Ag2CdCl4 (C2/m) was studied in MACE-MPA-0 (machine-learned potential), where its volume equals 26.5 Å³/atom.
Within LDA+U, tetragonal GdRu$_2$Si$_2$ (I4/mmm) is found to have a volume of 16.1 Å³/atom.
SnC (P21/m) (at 2.5 GPa) was studied in PET-OMat-S (machine-learned potential), where its volume equals 16.3 Å³/atom.
Within CHGNet 0.3.0+D3(BJ) (machine-learned potential), CaI2 (Pnma) is found to have a volume of 40.2 Å³/atom.